Crystal  Symmetry  Case  Functional  Remark  Result
SnSrTe₂  R3̄m, no. 166  -  rSCAN  -  hole effective mass (harmonic mean over directions) 0.333 m0
VRb₂Cl₃F  Immm, no. 71  -  PBEsol+SOC  not the ground state  calculated band gap Eg 0.00 eV
GaCa₃O  Pm3̄m, no. 221  (001) biaxial strain, ε = +1.6%  HSEsol  -  calculated band gap Eg 0.00 eV
CsKRbBiF6  R3  -  DFT (PBEsol)  -  εs 7.7
IrPtBaGe₂  I4̄m2, no. 119  -  DFT (LDA)  -  electronic DOS in a window of about ±0.2 eV centered on the Fermi energy 0.427 states/eV per atom
In₂Sr  P4/nmm, no. 129  -  DFT (PBEsol)  doubtful  ħω_p (directional average) 3.408 eV; basal-plane Drude plasma energy ħω_p 4.061 eV; bare c-axis plasma frequency ωp,c 1.361 eV; product of resistivity and electron mean free path, averaged over directions 28.88 10⁻¹⁶ Ω m²
Mg₂Be₂Se₃Te  R3m, no. 160  -  DFT (PBEsol)  doubtful  electron effective mass m* 0.20 m0
VTi₂C₂Si  P6₃mc, no. 186  -  N12  -  volume 10.9 Å³/atom